Calculations on cyclo[CCHCHCHCH] adsorbed on Si-terminated Mo3Si(110) precovered with 20.7 Si per nm² (A = 1.35 nm²) with rev-vdW-DF2 (remark: the surface itself rearranges; the layer rearranges into a lower form than its reference; an adsorbed state may be short-lived; the layer is metastable) yield a shortest C–Si bond length between adsorbate and surface of 1.87 angstrom, a maximum C–C bond distance in the adsorbate of 1.50 angstrom and a d_max(C-H) within the adsorbate of 1.10 angstrom.

Calculations on CH₃ adsorbed on Co/Si-terminated CoSi(100) precovered with 3.2 Me-amd per nm² (1.56 nm² cell, Me-amd: N,N'-dimethylacetamidinate) with rev-vdW-DF2 (remark: the layer has a lower arrangement that the search missed) yield a shortest C–Si bond length between adsorbate and surface of 1.93 angstrom, a shortest C–Co bond length between adsorbate and surface of 2.34 angstrom, a shortest H–Co bond length between adsorbate and surface of 1.81 angstrom and a d_max(C-H) within the adsorbate of 1.16 angstrom.